Computed values

The reaction O-H* + RuCpEt(CO)2 → O-Ru(C5H5)(CO)2* + C2H6 (RuCpEt(CO)2 = dicarbonyl(cyclopentadienyl)(ethyl)ruthenium) at a full inhibitor layer of acetic acid (bound by AcOH + OH* → C2H3O2* + H2O; 3.4 per nm²) on amorphous SiO2 surface bearing 4.1 OH groups per nm² (1.45 nm² cell) was studied in ωB97M-V//r2SCAN+rVV10 (remark: not checked against measurements; a spectator ligand has slipped on or left its metal; one patch of a glass that a learned potential made; the slab has a lower form), where its reaction energy from the separated reactants to the adsorbed products equals 0.63 eV. The reaction C2F3O* → CF3* + CO* at a full inhibitor layer of CF3COOH (bound by CF3COOH → C2OF3* + O* + ½ H2; 3.4 per nm²) on bare W(110) surface (1.48 nm² cell) was studied in transition-state theory on optB88-vdW//r2SCAN+rVV10 (remark: r2SCAN+rVV10 missed its lab check on layers' densities and losses; faster ways of decomposing weren't searched; the product can fall back, so it assumes a further step that takes 1 s; the products may lie far above their lowest places; with estimated vibrations), where its log₁₀ of the net reaction rate per surface site (s⁻¹) at 150 °C, side reactions ignored equals -12.5, its log₁₀ of the net reaction rate per surface site (s⁻¹) at 250 °C, side reactions ignored equals -10.1 and its log₁₀ of the net reaction rate per surface site (s⁻¹) at 350 °C, side reactions ignored equals -8.5. The reaction MoH(C5H5)2* + H2 → MoH2(C5H5)* + CpH on β-Si3N4(0001) with 6.0 OH and 6.0 NH per nm², carrying the product of O-H* + MoCp2H2 → O-MoH(C5H5)2* + H2 (1.50 nm² cell) was studied in rev-vdW-DF2//r2SCAN+rVV10 (remark: not checked against measurements; the slab has a lower form), where its activation barrier relative to the adsorbed state equals 2.04 eV, its ΔETS (vs. separated reactants) equals 1.97 eV and its ΔE_rxn (separated reactants → separated products) equals 1.53 eV. Within transition-state theory on optB88-vdW//r2SCAN+rVV10, the reaction Ru(EtCp)2 → C14H17Ru* + H* (by C-H scission; Ru(EtCp)2 = bis(ethylcyclopentadienyl)ruthenium) at a full inhibitor layer of pyridine (bound by pyridine → C5H4N* + H*; 2.0 per nm²) on native oxide of molybdenum, modeled as amorphous MoO3 with 4.1 OH per nm² (1.46 nm² cell, gas at 10 Pa) (remark: not checked against measurements; a higher saddle may lie on the way; a structure isn't fully relaxed; from a constrained structure, not a true saddle; its electronic state is in doubt; one patch of a glass that a learned potential made; with estimated vibrations) is found to have a log10 k_fwd (k_fwd in s⁻¹, adsorbed reactant) at 250 °C of -22.2. The reaction AlEt3 → AlEt2* + Et* (AlEt3 = triethylaluminium) at a full inhibitor layer of butanethiol (bound by BuSH → C4H9S* + ½ H2; 5.7 per nm²) on bare Ru(0001) surface (1.57 nm² cell) was studied in optB88-vdW//r2SCAN+rVV10 (remark: not checked against measurements; from a constrained structure, not a true saddle; the inhibitors move aside, over an unknown barrier), where its ΔETS (vs. separated reactants) equals 3.23 eV and its activation barrier relative to the adsorbed state equals 3.94 eV. Within r2SCAN+rVV10, the reaction O-H* + Hf(MeCp)2Me2 → O-Hf(MeCp)Me2* + MeCpH (Hf(MeCp)2Me2 = dimethylbis(methylcyclopentadienyl)hafnium) on TiN(111), with a full layer of O in the places of the next N, and H on one O in three (1.62 nm² cell) (remark: an unconfirmed saddle) is found to have a lower bound for the imaginary normal-mode frequency of the first-order saddle point of 21 cm⁻¹. H2O adsorbed on a full inhibitor layer of acetic acid (bound by AcOH + OH* → C2H3O2* + H2O; 6.7 per nm²) on amorphous HfO2 surface bearing 6.7 OH groups per nm² (1.19 nm² cell, gas at 10 Pa) was studied in transition-state theory on ωB97M-V//r2SCAN+rVV10 (remark: r2SCAN+rVV10 missed its lab check on layers' densities and losses; one patch of a glass that a learned potential made), where its log10 of the equilibrium fractional coverage by the intact molecule at 250 °C, ignoring reactions equals -6.6. The reaction Ge-H* + MoOCl4 → Ge-MoOCl3* + HCl on Si0.5Ge0.5(100)-(2×1), with one H on each dimer atom (1.22 nm² cell) was studied in r2SCAN+rVV10 (remark: one random arrangement of the alloy), where its dTS(H–Cl) of the bond formed in the reaction equals 1.74 Å, its dTS(Mo–Ge) of the bond formed in the reaction equals 2.88 Å, its dTS(Ge–H) of the bond cleaved in the reaction equals 1.77 Å and its lower bound for the imaginary normal-mode frequency of the first-order saddle point equals 516 cm⁻¹. The reaction [C2H3O2]* + HfCp2Me2 → Me* + [C2H3O2]Hf(C5H5)2Me* (HfCp2Me2 = bis(cyclopentadienyl)dimethylhafnium) at a full inhibitor layer of acetic acid (bound by AcOH → C2H3O2* + ½ H2; 6.7 per nm²), less one molecule per cell, on bare Cu(111) surface (1.48 nm² cell) was studied in rev-vdW-DF2//r2SCAN+rVV10 (remark: not checked against measurements; from a constrained structure, not a true saddle), where its ΔETS (vs. separated reactants) equals 0.32 eV and its activation barrier relative to the adsorbed state equals 0.79 eV. Within r2SCAN+rVV10, the reaction Ru(cymene)(chd) → Ru(cymene)* + chd (Ru(cymene)(chd) = (1,3-cyclohexadiene)(p-cymene)ruthenium) on wz-CoO(0001) with 5.7 bridging OH nm⁻², as a model of the native oxide on cobalt (1.40 nm² cell) (remark: not checked against measurements) is found to have a reaction energy from the separated reactants to the adsorbed products of -0.12 eV, a ΔE_rxn (separated reactants → separated products) of 0.61 eV and an E_des of the gaseous product of 0.73 eV. MoCl5 adsorbed on a full inhibitor layer of 3-hexyne (bound by hexyne + H* → C6H11*; 2.7 per nm²) on a-WO3 surface (4.1 OH nm⁻²) representing the native oxide of tungsten (1.46 nm² cell, gas at 10 Pa) was studied in transition-state theory on optB88-vdW//r2SCAN+rVV10 (remark: not checked against measurements; one patch of a glass that a learned potential made; with estimated vibrations), where its log10 of the equilibrium fractional coverage by the intact molecule at 400 °C, ignoring reactions equals -6.4. The reaction ZnEt2 → ZnEt* + Et* (ZnEt2 = diethylzinc) at a full inhibitor layer of butanethiol (bound by BuSH → C4H9S* + ½ H2; 5.9 per nm²) on bare Mo(110) surface (1.54 nm² cell, gas at 10 Pa) was studied in transition-state theory on rev-vdW-DF2//r2SCAN+rVV10 (remark: not checked against measurements; from a constrained structure, not a true saddle; the inhibitors move aside, over an unknown barrier; the top may be a constrained point on the way into the layer; with estimated vibrations), where its Arrhenius activation energy for reaction from the adsorbed state (250 °C) equals 1.90 eV, its log10 k_fwd (k_fwd in s⁻¹, adsorbed reactant) at 250 °C equals -6.0, its log10 of the reverse rate constant in s⁻¹ at 250 °C equals 3.4 and its log10 of the site-normalized forward reaction rate in s⁻¹ at 250 °C, treating the reaction as irreversible equals -16.4. The reaction Si2H6 → SiH2(SiH3)* + H* on 2×1-reconstructed Ge(100) with both atoms of each dimer terminated by one H apiece (1.28 nm² cell, gas at 10 Pa) was studied in transition-state theory on optB88-vdW//r2SCAN+rVV10 (remark: r2SCAN+rVV10 missed its lab check on sticking probabilities; with estimated vibrations), where its log10 k_fwd (k_fwd in s⁻¹, adsorbed reactant) at 250 °C equals -2.8. H2 adsorbed on amorphous Ta2O5 (4.7 OH per nm²) after chemisorption of molybdenocene dihydride (MoCp2H2) as O-MoH(C5H5)2* at O-H* sites with release of H2 (1.27 nm² cell) was studied in rev-vdW-DF2//r2SCAN+rVV10 (remark: not checked against measurements; one patch of a glass that a learned potential made; the precursor's own reaction is doubtful; the slab has a lower form), where its adsorption energy for molecular (undissociated) adsorption, negative if favorable equals -0.06 eV. Tetrakis(dimethylamido)hafnium adsorbed on a full inhibitor layer of aniline (bound by aniline + OH* → C6H6N* + H2O; 4.9 per nm²) on hydroxylated wurtzite ZnO(0001), with 5.6 bridging OH per nm² (1.44 nm² cell) was studied in transition-state theory on HSE06-D3(BJ)//r2SCAN+rVV10 (remark: not checked against measurements; the polar slab has an unscreened field; with estimated vibrations), where its log10 of the molecular desorption rate constant in s⁻¹ at 150 °C equals 12.0. The reaction Ru(EtCp)2 → Ru(EtCp)* + EtCp* (Ru(EtCp)2 = bis(ethylcyclopentadienyl)ruthenium) at a full inhibitor layer of butylphosphonic acid (bound by BuPO3H2 → PC4H10O3* + ½ H2; 5.4 per nm²), less one molecule per cell, on bare Co(0001) (1.47 nm² cell, gas at 10 Pa) was studied in transition-state theory on optB88-vdW//r2SCAN+rVV10 (remark: not checked against measurements; a surface atom is drawn up, over an unknown barrier; from a constrained structure, not a true saddle; the final products' energy is unknown; with estimated vibrations), where its log₁₀ of the net reaction rate per surface site (s⁻¹) at 150 °C, side reactions ignored equals -53.4, its log₁₀ of the net reaction rate per surface site (s⁻¹) at 250 °C, side reactions ignored equals -43.5 and its log₁₀ of the net reaction rate per surface site (s⁻¹) at 350 °C, side reactions ignored equals -36.7. Within rev-vdW-DF2//r2SCAN+rVV10, the reaction Hf(NMe2)4 → Hf(NMe2)3* + NMe2* (Hf(NMe2)4 = tetrakis(dimethylamido)hafnium) at a full inhibitor layer of butanal (bound by butanal → C4H7O* + ½ H2; 5.4 per nm²) on bare Pt(111) surface (1.67 nm² cell) (remark: not checked against measurements; from a constrained structure, not a true saddle; the reference layer relaxed to a lower form) is found to have a ΔETS (vs. separated reactants) of 3.62 eV, an activation barrier relative to the adsorbed state of 4.15 eV and an inhibitor-induced shift in transition-state energy (inhibited minus uninhibited surface, each at its best site) of 6.18 eV. Within transition-state theory on ωB97M-V//r2SCAN+rVV10, the reaction Ru(chd)(CO)2* + H2 → Ru(chd)(CO)2(H2) (which leaves the surface) on hydroxylated monoclinic ZrO2(-111), with 4.5 bridging OH per nm², carrying the product of Ru(chd)(CO)3 → Ru(chd)(CO)2* + CO (1.33 nm² cell, gas at 10 Pa) (remark: not checked against measurements) is found to have a log₁₀ of the net reaction rate per surface site (s⁻¹) at 150 °C, side reactions ignored of -4.6, a log₁₀ of the net reaction rate per surface site (s⁻¹) at 250 °C, side reactions ignored of -2.9, a log₁₀ of the net reaction rate per surface site (s⁻¹) at 350 °C, side reactions ignored of -1.8 and a log₁₀ of the net reaction rate per surface site (s⁻¹) at 450 °C, side reactions ignored of -0.9. Within optB88-vdW//r2SCAN+rVV10, the reaction HfCp2Cl2 → Hf(C5H5)Cl2* + C5H5* (HfCp2Cl2 = dichlorobis(cyclopentadienyl)hafnium) on distorted cubic TaN(100), bare (1.54 nm² cell) (remark: not checked against measurements; a structure isn't fully relaxed; its electronic state is in doubt; the ideal slab's distortion is peculiar to this cell) is found to have an annealed-surface reaction energy, separated reactants to adsorbed products of -2.72 eV. Within transition-state theory on ωB97M-V//r2SCAN+rVV10, tricarbonyl(2,3-dimethylbutadiene)ruthenium adsorbed on Si(100)-(2×1) surface with one NH2 and one H per dimer and all NH2 groups aligned on one side of the row (1.18 nm² cell, gas at 10 Pa) (remark: not checked against measurements) is found to have a log10 of the equilibrium fractional coverage by the intact molecule at 250 °C, ignoring reactions of -8.4. Within transition-state theory on rev-vdW-DF2//r2SCAN+rVV10, the reaction butanal → butanal* (bound by its C and its O, with one of the surface's OH pulled off it and onto the C in the product's settled form) on amorphous Al2O3 surface bearing 7.2 OH groups per nm² (1.11 nm² cell, gas at 10 Pa) (remark: this method missed its lab check on sticking probabilities; includes a surface proton's move; one patch of a glass that a learned potential made; the slab has a lower form) is found to have an Arrhenius activation energy for reaction from the adsorbed state (250 °C) of 1.33 eV, a log10 k_fwd (k_fwd in s⁻¹, adsorbed reactant) at 250 °C of -1.1 and a log10 of the site-normalized forward reaction rate in s⁻¹ at 250 °C, treating the reaction as irreversible of -5.9. Within transition-state theory on optB88-vdW//r2SCAN+rVV10, the reaction Mo(PhEt)(PhEt·H)* + H2 → Mo(PhEt·H)(H2)* + PhEt (with the co-reactant's H-H bond parted) on amorphous TiO2 (4.1 OH per nm²) after chemisorption of Mo(PhEt)2 as O-Mo(PhEt)(PhEt·H)* at O-H* sites, with no ligand released (1.46 nm² cell, gas at 10 Pa) (remark: not checked against measurements; a higher saddle may lie on the way; a lower path may exist; an unconfirmed saddle; from a constrained structure, not a true saddle; its electronic state is in doubt; one patch of a glass that a learned potential made; the precursor's own reaction is doubtful) is found to have a log10 k_fwd (k_fwd in s⁻¹, adsorbed reactant) at 250 °C of -1.7.